Calculated properties

We ran scalar-relativistic r2SCAN on a neutral Ne atom interacting with a neutral As atom in vacuum (most stable electronic state found, plus sign indicates excess positive charge on the As side) and found that its dipole moment (1 Å apart) is -4.33 D, its dipole moment (1.1 Å apart) is -4.20 D, its dipole moment (1.2 Å apart) is -3.98 D, its dipole moment (1.3 Å apart) is -3.69 D, its dipole moment (1.4 Å apart) is -3.34 D and its dipole moment (1.5 Å apart) is -2.98 D.

When a neutral Ne atom interacting with a neutral Al atom in vacuum (most stable electronic state found, plus sign indicates excess positive charge on the Al side) is calculated with scalar-relativistic r2SCAN, the dipole moment (0.4 Å apart) is -2.90 D, the dipole moment (0.45 Å apart) is -2.96 D, the dipole moment (0.5 Å apart) is -2.98 D, the dipole moment (0.6 Å apart) is -3.03 D, the dipole moment (0.7 Å apart) is 0.15 D and the dipole moment (0.8 Å apart) is -2.62 D.

When gaseous TaF5(NMe3) is calculated with PBE0-D3(BJ), the dipole moment is 5.30 D, the HOMO energy is -9.22 eV, the calculated HOMO-LUMO gap is 7.66 eV, the zero-point energy is 356.1 kJ/mol, the standard entropy at 298 K is 482 J/(mol K) and the harmonic wavenumber of the strongest infrared band is 635 cm-1.

When gaseous Zr(iBu)Cl3 is calculated with PBE0-D3(BJ), the dipole moment is 2.98 D, the HOMO energy is -7.76 eV, the calculated HOMO-LUMO gap is 5.58 eV, the zero-point energy is 324.7 kJ/mol, the standard entropy at 298 K is 465 J/(mol K) and the harmonic wavenumber of the strongest infrared band is 405 cm-1.

When gaseous SiH2ClOC(CH3)(CHC(CH3)(O)) is calculated with ωB97X-D3(BJ), the dipole moment is 7.00 D.

When gaseous MoO2Cl2(AsH3) (name: (arsine)dichlorodioxomolybdenum) is calculated with ωB97M-V without VV10//ωB97X-D3(BJ), the dipole moment is 3.81 D.

When a neutral Li atom interacting with a neutral In atom in vacuum (most stable electronic state found, plus sign indicates excess positive charge on the In side) is calculated with scalar-relativistic r2SCAN, the dipole moment (0.35 Å apart) is -0.72 D, the dipole moment (0.4 Å apart) is -0.78 D, the dipole moment (0.45 Å apart) is -0.90 D, the dipole moment (0.5 Å apart) is -1.13 D, the dipole moment (0.6 Å apart) is -2.05 D and the dipole moment (0.7 Å apart) is -2.99 D.

We ran PBE0-D3(BJ) on gaseous In(Me-amd) (Me-amd: N,N'-dimethylacetamidinato) and found that its dipole moment is 1.99 D, its HOMO energy is -5.61 eV, its calculated HOMO-LUMO gap is 4.47 eV, its zero-point energy is 340.9 kJ/mol, its standard entropy at 298 K is 413 J/(mol K) and its harmonic wavenumber of the strongest infrared band is 1588 cm-1.

When gaseous Ir(C5H6ClO2)3 (C5H6ClO2 has SMILES CC(=O)C(Cl)=C(C)[O-]) (from the crystal with space group C2/c, 2 formula units per primitive cell, hypothetical packing copied from the Fe analogue) is calculated with rev-vdW-DF2, the dipole moment is 0.00 D and the mean Ir-O bond length is 2.009 Å.

We ran scalar-relativistic r2SCAN on a neutral Rh atom interacting with a neutral I atom in vacuum (most stable electronic state found, plus sign indicates excess positive charge on the I side) and found that its dipole moment (0.35 Å apart) is -3.31 D, its dipole moment (0.4 Å apart) is -3.29 D, its dipole moment (0.45 Å apart) is -3.73 D, its dipole moment (0.5 Å apart) is -4.10 D, its dipole moment (0.6 Å apart) is 2.69 D and its dipole moment (0.7 Å apart) is 1.56 D.

When gaseous OF (name: oxygen monofluoride) is calculated with ωB97M-V without VV10//ωB97X-D3(BJ), the dipole moment is 0.05 D.

When a neutral Cr atom interacting with a neutral Ta atom in vacuum (most stable electronic state found, plus sign indicates excess positive charge on the Ta side) is calculated with scalar-relativistic r2SCAN, the dipole moment (0.3 Å apart) is -0.24 D, the dipole moment (0.35 Å apart) is 0.76 D, the dipole moment (0.4 Å apart) is 0.62 D, the dipole moment (0.45 Å apart) is -2.32 D, the dipole moment (0.5 Å apart) is 1.10 D and the dipole moment (0.6 Å apart) is 2.82 D.